DFT results

We ran DFT (PBEsol) on CoNbGe2 (P4/nmm, no. 129) and found that its DOS near EF (about ±0.2 eV) is 0.552 states/eV per atom, its VRH shear modulus G is 103.3 GPa, its Young's modulus E in the Hill approximation is 258.4 GPa, its c11 is 284.1 GPa, its c12 is 133.5 GPa and its c13 is 115.9 GPa.

When the (10-10) surface of delafossite YCuO2 (R-3m, no. 166) (6.1 Å thin film) is calculated with DFT (PBEsol), the surface formation energy is 1.6 J/m2.

When the (100) surface of orthorhombic ruthenium diboride (5.7 Å thin film) is calculated with r2SCAN meta-GGA, the WF is 5.1 eV.

We ran HSE06+D3 on Sn2WMo2S10 (Cm, no. 8) and found that its lattice parameter along the a axis is 5.619 Å, its b is 17.20 Å, its lattice parameter c is 6.522 Å, its calculated density is 5.164 g/cc, its ⟨dNN⟩ is 2.419 Å and its ∠(a, c) of the conventional cell is 107.7 degrees.

When Cu_Zn in antiperovskite Ni3ZnC (1 in every 8 substituted) is calculated with PET-OMAD-S (machine-learned potential), the ΔE_sub is 0.8 eV.

We ran rSCAN on AlIn3O4 (Amm2) and found that its volume is 17 Å^3/atom.

We ran r2SCAN meta-GGA on InAlO3 (Pnma, no. 62) and found that its formation energy is -2.5 eV/atom.

When Ge_i (q = 0) in MgVGe (P4/nmm, no. 129) (24-atom simulation cell, with respect to the elemental phases) is calculated with HSE06 hybrid DFT (remark: doubtful: it includes the strain energy of another functional's geometry), the formation energy E_f is 2.0 eV.

When a neutral Se vacancy (site 1 of 2) in MnGa2S2Se2 (P1) (35-atom cell) is calculated with HSE06 hybrid DFT, the mean outward relaxation of the nearest neighbours around the defect is -0.151 Å and the maximum atomic displacement in the host lattice is 0.649 Å.

When Rb2AgRhCl6 (P-3m1, no. 164) is calculated with PET-OMat-S+D3(BJ) (machine-learned potential), the formation energy is -1.4 eV/atom.

When Si_C (q = 0) (site 3 of 3) in Mo4C3Si (Pmm2, no. 25) (32-atom simulation cell, with respect to the elemental phases) is calculated with r2SCAN+SOC (remark: doubtful: it includes the strain energy of another functional's geometry), the formation energy E_f is 0.5 eV.

We ran r2SCAN+D3(BJ) on a neutral V vacancy (next to 6 Ga and 6 V) in V5Ga3 (I-4m2) (32-atom cell, V-rich) and found that its formation energy E_f is 2.0 eV.

We ran DFT (PBEsol) on H_O (4-fold site) in orthorhombic lanthanum yttriate (Pnma, no. 62) (1 in every 24 substituted) and found that its net magnetic moment of the simulation cell (spin only) is 1 Bohr magnetons and its maximum site-projected spin moment is 0.081 Bohr magnetons.

We ran DFT (PBEsol) on Ca2PtPdSn4 (Amm2, no. 38) and found that its DOS near EF (about ±0.4 eV) is 0.348 states/eV per atom.

We ran PET-OMat-S (machine-learned potential) on Ni_Cu in Pd5Cu2Sb (Fmmm, no. 69) (1 in every 8 substituted) and found that its ΔE_sub is 0.6 eV.

We ran r2SCAN meta-GGA on the (101) surface of VW (P4/nmm, no. 129) (8.2 Å thin film) and found that its ⟨dNN⟩ is 2.563 Å, its film thickness t from the outermost nuclear positions is 6.965 Å and its minimum distance between any two atoms is 2.439 Å.

When Ni2GeS4 (Fd-3m, no. 227) is calculated with r2SCAN+rVV10, the formation energy is -0.4 eV/atom.

We ran DSH on MoWVReS8 (Cm, no. 8) and found that its calculated energy band gap is 1.0 eV.

When As substituting for Se (next to 3 Ag, 1 Bi and 2 Sb) in Ag2BiSbSe4 (Imma) (1 in 16) is calculated with HSE06 hybrid DFT (remark: doubtful: it includes the strain energy of another functional's geometry), the ΔE_sub is 1.0 eV.

When the (001) surface of silver antimony disulfide (P2/c, no. 13) (5.4 Å thin film) is calculated with HSE06 hybrid DFT, the ⟨dNN⟩ is 2.457 Å, the film thickness t from the outermost nuclear positions is 3.074 Å and the minimum distance between any two atoms is 2.364 Å.

When the (110) surface of TiRuFeGe (F-43m, no. 216) (8.3 Å thin film) is calculated with r2SCAN meta-GGA (remark: doubtful: the cells may be in different spin or electronic states, so their differences needn't come from the stated change), the surface formation energy is 2.5 J/m2.

When the (010) surface of Ga3AlP3As (Pmm2, no. 25) (9.7 Å thin film) is calculated with DFT (PBEsol), the surface formation energy is 0.9 J/m2.

We ran TM on Zr3TiTe8 (R-3m, no. 166) (remark: doubtful) and found that its DOS near EF (about ±0.4 eV) is 0.349 states/eV per atom.

When Rh2O3(II)-type aluminum(III) oxide is calculated with DD-r2SCANH, the calculated widest DOS gap near the Fermi level EF is 9.522 eV and the calculated highest occupied to lowest unoccupied eigenvalue gap is 9.522 eV. When Al2O3 (sapphire, R-3c) is measured, the band gap is 9.0 eV (300 K).

We ran DFT (PBEsol) on the (11-20) surface of Ba5Sr2Au2 (P-3m1, no. 164) (8.9 Å thin film) and found that its WF is 2.5 eV.

When Nb2AuC (R-3m, no. 166) is calculated with SCAN+rVV10, the DOS near EF (about ±0.4 eV) is 0.487 states/eV per atom.

When Mn_Al in aluminium nitride (1 in every 36 substituted) is calculated with DFT (PBEsol), the net magnetic moment of the simulation cell (spin only) is 4 Bohr magnetons and the maximum site-projected spin moment is 3.084 Bohr magnetons.

When the (110) surface of MgGa5 (C2/m) (14.7 Å film) is calculated with DFT-LDA, the WF is 4.4 eV.

We ran HSE06 hybrid DFT on the (100) surface of AgCuIn2S4 (I-42m, no. 121) (8.5 Å thin film) and found that its VBM depth below vacuum is 6.6 eV.

When WMoSSe3 (Pmc21, no. 26) is calculated with r2SCAN meta-GGA (remark: doubtful: it includes the strain energy of another functional's geometry), the formation energy is -0.7 eV/atom.

We ran vdW-DF-cx on a neutral B interstitial in Hf5Te8 (C2/m) (26-atom cell, Hf-rich) (remark: doubtful: it includes the strain energy of another functional's geometry) and found that its formation energy E_f is 1.8 eV.

We ran r2SCAN+rVV10 on a neutral W-on-Te antisite (site 4 of 4) in Nb2WSe2Te4 (P3m1) (36-atom cell) and found that its mean outward relaxation of the nearest neighbours around the defect is -0.224 Å and its maximum atomic displacement in the host lattice is 0.224 Å.